First-principles data

Task: estimate the r²SCAN result for a Zn atom (bonded to 4 O at 1.90 to 2.17 Å) in amorphous InGaZnO4 (cooled at 270 K/ps) (defect-free, quenched sample 7) (remark: such values missed their lab check; a learned potential made the glass).
Answer: ⁶⁷Zn NMR quadrupolar coupling parameter C_Q 31.0 MHz and asymmetry parameter of the nuclear quadrupole interaction 0.73